bare Cu(111) surface, dichlorodimethylsilane adsorbed, surface cell area 0.88 nm²
functional: transition-state theory on optB88-vdW//r2SCAN+rVV10
remark: not checked against measurements
Arrhenius activation energy Ea,des for desorption of the intact molecule, T = 250 °C: 0.42 eV
decadic logarithm of the molecular desorption rate constant in s⁻¹ at 150 °C: 10.9
decadic logarithm of the molecular desorption rate constant in s⁻¹ at 250 °C: 11.9
decadic logarithm of the molecular desorption rate constant in s⁻¹ at 350 °C: 12.5
decadic logarithm of the molecular desorption rate constant in s⁻¹ at 450 °C: 12.9

bare W(110), tetrakis(dimethylamido)hafnium adsorbed on a full inhibitor layer of aniline (bound by aniline → C6H6N* + ½ H2; 2.7 per nm²), less one molecule per cell,, 1.48 nm² cell
functional: r2SCAN+rVV10
remark: not checked against measurements
molecular E_ads, negative for exothermic adsorption: -1.08 eV

(101)-oriented α-cristobalite SiO₂ capped with 4.9 OCH₃ per nm² of surface, reaction OMe* + MoOCl4 → MoOCl4(OMe)* (bound by one of its O in the place of that OMe), surface cell area 1.63 nm²
functional: r2SCAN+rVV10
remark: not checked against measurements
adsorbed-product state energy with respect to the isolated reactants: -0.52 eV

hydroxylated monoclinic HfO2(-111), with 2.3 terminal OH and 2.3 bridging OH per nm², reaction O-[C3H9Si]* + MoO2Cl2 → O-MoO2Cl* + [C3H9Si]Cl at a full inhibitor layer of (dimethylamino)trimethylsilane (bound by SiMe3(NMe2) + H* → SiC3H9* + C2H7N; 3.1 per nm²), 1.31 nm² cell, gas at 10 Pa
functional: transition-state theory on ωB97M-V//r2SCAN+rVV10
remark: not checked against measurements; an unconfirmed saddle; with estimated vibrations
log10 of the site-normalised net rate (s⁻¹) at 250 °C, parallel reactions not considered: -6.9
log10 of the site-normalised net rate (s⁻¹) at 400 °C, parallel reactions not considered: -5.7
log10 of the site-normalised net rate (s⁻¹) at 550 °C, parallel reactions not considered: -5.0

a-Si₃N₄ with 4.3 NH₂/nm² and 4.3 NH/nm², tetrakis(dimethylamido)hafnium adsorbed on a full inhibitor layer of (3-aminopropyl)triethoxysilane (bound by APTES → SiC9H22NO3* + H*; 1.7 per nm²), less one molecule per cell,, at a gas pressure of 10 Pa, in a 1.16 nm² simulation cell
functional: transition-state theory on rev-vdW-DF2//r2SCAN+rVV10
remark: not checked against measurements; one patch of a glass that a learned potential made; the slab has a lower form; with estimated vibrations
base-10 logarithm of the equilibrium fractional coverage of the intact adsorbate at 250 °C, without reactions: -14.6

clean TiN (100) facet, reaction TiI4 → TiI3* + I* at a full inhibitor layer of butanethiol (bound by BuSH → C4H9S* + ½ H2; 5.6 per nm²), surface cell area 1.78 nm²
functional: rev-vdW-DF2//r2SCAN+rVV10
remark: not checked against measurements; from a constrained structure, not a true saddle; its electronic state is in doubt; the inhibitors move aside, over an unknown barrier; the reference layer relaxed to a lower form
apparent barrier (transition state vs. separated reactants): 3.34 eV
surface reaction barrier starting from the adsorbed state: 3.75 eV
inhibitor-induced shift in transition-state energy (inhibited minus uninhibited surface, each at its best site): 6.44 eV

bare Mo(110) surface, reaction MoF6 → MoF5* + F* at a full inhibitor layer of butanal (bound by butanal → C4H7O* + ½ H2; 5.9 per nm²), at a gas pressure of 10 Pa, in a 1.54 nm² simulation cell
functional: transition-state theory on r2SCAN+rVV10
remark: not checked against measurements; each molecule is taken to wait as the bound ion; from a constrained structure, not a true saddle; the adsorbed precursor is ionized, so this holds only at about one per cell; the inhibitors move aside, over an unknown barrier; the product can fall back, so it assumes a further step that takes 1 s; the top may be a constrained point on the way into the layer; with estimated vibrations
log10 of the site-normalised net rate (s⁻¹) at 250 °C, parallel reactions not considered: -2.2
log10 of the site-normalised net rate (s⁻¹) at 400 °C, parallel reactions not considered: 0.5
log10 of the site-normalised net rate (s⁻¹) at 550 °C, parallel reactions not considered: -1.2

OH-terminated wz-CoO(0001), 5.7 bridge-bonded OH per nm², a model for cobalt's native oxide, reaction Ru(tmm)(CO)3 → C7H5O3Ru* + H* (by C-H scission, and then H2O leaves to the gas; Ru(tmm)(CO)3 = tricarbonyl(trimethylenemethane)ruthenium) at a full inhibitor layer of (dimethylamino)trimethylsilane (bound by SiMe3(NMe2) + H* → SiC3H9* + C2H7N; 2.8 per nm²), less one molecule per cell,, surface cell area 1.40 nm²
functional: optB88-vdW//r2SCAN+rVV10
remark: not checked against measurements; this method nearly closes the oxide's gap
apparent barrier (transition state vs. separated reactants): 0.32 eV
surface reaction barrier starting from the adsorbed state: 1.28 eV
inhibitor-induced shift in transition-state energy (inhibited minus uninhibited surface, each at its best site): 0.12 eV
adsorbed-product state energy with respect to the isolated reactants: -0.22 eV
overall reaction energy, separated reactants to separated products: 0.50 eV

H–Si(110) (every top-layer Si singly H-terminated), reaction MoCl5 → MoCl5* (in which the surface's Si-Si bond parts), surface cell area 1.25 nm²
functional: rev-vdW-DF2//r2SCAN+rVV10
remark: r2SCAN+rVV10 missed its lab check on barriers
surface reaction barrier starting from the adsorbed state: 0.66 eV
apparent barrier (transition state vs. separated reactants): 0.18 eV

disordered RuO2 layer on Ru(0001), with 3.8 OH per nm² (a model of ruthenium's native oxide), reaction C5H7O2* + H* → Hacac at a full inhibitor layer of acetylacetone (enol) (bound by Hacac + OH* → C5H7O2* + H2O; 2.5 per nm²), 1.57 nm² cell
functional: transition-state theory on rev-vdW-DF2//r2SCAN+rVV10
remark: r2SCAN+rVV10 missed its lab check on layers' densities and losses; a higher saddle may lie on the way; a structure isn't fully relaxed; its electronic state is in doubt; one patch of a glass that a learned potential made; other bonds change too
kB T² d ln k_fwd/dT at 250 °C: 2.19 eV
log10(kf/s⁻¹) at 250 °C: -6.9
log10(k_−1/s⁻¹) for the reverse step at 250 °C: 10.4

bare Ru(0001) surface, reaction [C4H11O3Si]* + HfCl4 → Cl* + [C4H11O3Si]HfCl3* at a full inhibitor layer of butyltrihydroxysilane (bound by Si(nBu)(OH)3 → SiC4H11O3* + ½ H2; 5.1 per nm²), less one molecule per cell,, at a gas pressure of 10 Pa, in a 1.57 nm² simulation cell
functional: transition-state theory on optB88-vdW//r2SCAN+rVV10
remark: not checked against measurements; a higher saddle may lie on the way; from a constrained structure, not a true saddle; the product can fall back, so it assumes a further step that takes 1 s; the reference layer relaxed to a lower form; the top may be a constrained point on the way into the layer; with estimated vibrations
log10 of the site-normalised net rate (s⁻¹) at 150 °C, parallel reactions not considered: -3.7
log10 of the site-normalised net rate (s⁻¹) at 250 °C, parallel reactions not considered: -3.3
log10 of the site-normalised net rate (s⁻¹) at 350 °C, parallel reactions not considered: -4.3

AlN(0001), with NH2 on three in four of the top Al atoms and NH3 on the rest, carrying the product of Ru(PhEt)(Et-chd) → Ru(PhEt)* + Et-chd, reaction Ru(PhEt)* + H2 → Ru(H2)* + PhEt (with the co-reactant's H-H bond parted), at a gas pressure of 10 Pa, in a 1.00 nm² simulation cell
functional: transition-state theory on r2SCAN+rVV10
remark: not checked against measurements; a higher saddle may lie on the way; a lower path may exist; includes a rearrangement of the surface; the polar slab has an unscreened field; the precursor's own reaction is doubtful
Arrhenius activation energy Ea with the adsorbed state as initial state, T = 250 °C: 0.93 eV
log10 of the frequency factor for reaction of the adsorbed molecule in s⁻¹ at 250 °C: 11.5
log10 k_fwd (k_fwd in s⁻¹, adsorbed reactant) at 250 °C: 2.5

OH-terminated a-WO₃ (4.1 OH/nm²) as a model for tungsten native oxide, reaction C5H13O2Si* + H2 → C5H14O2Si + H* at a full inhibitor layer of trimethoxy(propyl)silane (bound by Si(nPr)(OMe)3 + H* → SiC5H13O2* + CH4O; 2.0 per nm²), surface cell area 1.46 nm²
functional: HSE06-D3(BJ)//r2SCAN+rVV10
remark: r2SCAN+rVV10 missed its lab check on layers' densities and losses; one patch of a glass that a learned potential made; the saddle covers only part of the step
surface reaction barrier starting from the adsorbed state: 2.44 eV
apparent barrier (transition state vs. separated reactants): 2.37 eV

bare Pt(111) surface, reaction C5H4N* + H2 → pyridine + H* at a full inhibitor layer of pyridine (bound by pyridine → C5H4N* + ½ H2; 4.2 per nm²), surface cell area 1.67 nm²
functional: optB88-vdW//r2SCAN+rVV10
remark: r2SCAN+rVV10 missed its lab check on layers' densities and losses
surface reaction barrier starting from the adsorbed state: 0.55 eV
apparent barrier (transition state vs. separated reactants): 0.49 eV
largest barrier from a minimum on the path itself: 0.52 eV
adsorbed-product state energy with respect to the isolated reactants: -0.29 eV
overall reaction energy, separated reactants to separated products: 0.75 eV
reaction energy from the separated reactants to the separated products, with the surface annealed: 0.67 eV

bare c-TaN(100) (distorted), MoO2Cl2 adsorbed on a full inhibitor layer of pyridine (bound by pyridine → C5H4N* + ½ H2; 5.2 per nm²), less one molecule per cell,, at a gas pressure of 10 Pa, in a 1.54 nm² simulation cell
functional: transition-state theory on r2SCAN+rVV10
remark: not checked against measurements; the ideal slab's distortion is peculiar to this cell; with estimated vibrations
base-10 logarithm of the equilibrium fractional coverage of the intact adsorbate at 400 °C, without reactions: 0.0

rutile SnO₂(110) with 4.7 nm⁻² terminal OH and 4.7 nm⁻² bridging OH, bis(cyclopentadienyl)ruthenium adsorbed, surface cell area 1.29 nm²
functional: optB88-vdW//r2SCAN+rVV10
remark: not checked against measurements; an electron probably moves on adsorption; sensitive to the slab's thickness
molecular E_ads, negative for exothermic adsorption: -0.85 eV

bare Rh(111) surface, tetrakis(dimethylamido)hafnium adsorbed on a full inhibitor layer of aniline (bound by aniline → C6H6N* + ½ H2; 3.0 per nm²), surface cell area 0.99 nm²
functional: r2SCAN+rVV10
remark: not checked against measurements; r2SCAN+rVV10's magnetism here may be an artefact
molecular E_ads, negative for exothermic adsorption: -1.12 eV

amorphous MoO3 with 4.1 OH per nm² (a model of molybdenum's native oxide), carrying the product of Ru(cymene)(chd) → Ru(cymene)* + chd, reaction Ru(cymene)* + H2 → Ru(H2)* + cymene, surface cell area 1.46 nm²
functional: r2SCAN+rVV10
remark: not checked against measurements; a lower path may exist; from a constrained structure, not a true saddle; includes a rearrangement of the surface; one patch of a glass that a learned potential made; the precursor's own reaction is doubtful
surface reaction barrier starting from the adsorbed state: 1.10 eV

amorphous Al₂O₃ surface bearing 7.2 OH groups per nm², MoO2Cl2 adsorbed on a full inhibitor layer of butylsilane (bound by SiH3(nBu) + H* → SiC4H11* + H2; 2.7 per nm²), surface cell area 1.11 nm²
functional: HSE06-D3(BJ)//r2SCAN+rVV10
remark: not checked against measurements; one patch of a glass that a learned potential made; the slab has a lower form
molecular E_ads, negative for exothermic adsorption: -0.90 eV

bare W-terminated WC(0001), tetrakis(dimethylamido)hafnium adsorbed on a full inhibitor layer of aniline (bound by aniline → C6H6N* + ½ H2; 3.4 per nm²), less one molecule per cell,, surface cell area 0.88 nm²
functional: transition-state theory on rev-vdW-DF2//r2SCAN+rVV10
remark: not checked against measurements; crowded by its periodic images; the layer has a lower form; with estimated vibrations
Arrhenius activation energy Ea,des for desorption of the intact molecule, T = 250 °C: 0.91 eV
decadic logarithm of the molecular desorption rate constant in s⁻¹ at 150 °C: 8.2
decadic logarithm of the molecular desorption rate constant in s⁻¹ at 250 °C: 10.3
decadic logarithm of the molecular desorption rate constant in s⁻¹ at 350 °C: 11.7

amorphous Ta₂O₅ surface bearing 4.7 OH groups per nm², reaction Mo(MeCp)(CO)2(NO) → Mo(MeCp)(CO)(NO)* + CO (Mo(MeCp)(CO)2(NO) = dicarbonyl(methylcyclopentadienyl)(nitrosyl)molybdenum), at a gas pressure of 10 Pa, in a 1.27 nm² simulation cell
functional: transition-state theory on HSE06-D3(BJ)//r2SCAN+rVV10
remark: r2SCAN+rVV10 missed its lab check on sticking probabilities; one patch of a glass that a learned potential made; other bonds change too; the slab has a lower form; with estimated vibrations
log10 of the site-normalised net rate (s⁻¹) at 150 °C, parallel reactions not considered: -6.0
log10 of the site-normalised net rate (s⁻¹) at 250 °C, parallel reactions not considered: -3.6
log10 of the site-normalised net rate (s⁻¹) at 350 °C, parallel reactions not considered: -3.4
log10 of the site-normalised net rate (s⁻¹) at 450 °C, parallel reactions not considered: -3.3